Computed values

Holes in AgInZrS4 (space group Imma) was studied in r²SCAN with spin–orbit coupling (remark: The undoped crystal's own electrons and holes change the coefficient by 10 μV/K or more up to 10¹⁸ per cm³ at 900 K, and the second set's often at heavier doping and lower temperature too. Those values hang on the gap, and on giving electrons and holes the same relaxation time. r2SCAN usually makes a gap too narrow. HSE06 gives these bands a gap of 1.45 eV), where its Seebeck coefficient at 600 K (doping 1e+18 per cm³) equals 724 μV/K, its Seebeck coefficient at 600 K (doping 1e+19 per cm³) equals 527 μV/K, its Seebeck coefficient at 600 K (doping 1e+20 per cm³) equals 332 μV/K and its Seebeck coefficient at 600 K (doping 1e+21 per cm³) equals 150 μV/K.
Within r²SCAN with spin–orbit coupling, holes in elpasolite K2NaScF6 (space group Fm-3m) (remark: The holes are so heavy that they may hop rather than move in bands, which the calculation assumes) is found to have a Seebeck coefficient at 600 K (doping 1e+18 per cm³) of 872 μV/K, a Seebeck coefficient at 600 K (doping 1e+19 per cm³) of 674 μV/K, a Seebeck coefficient at 600 K (doping 1e+20 per cm³) of 475 μV/K and a Seebeck coefficient at 600 K (doping 1e+21 per cm³) of 276 μV/K.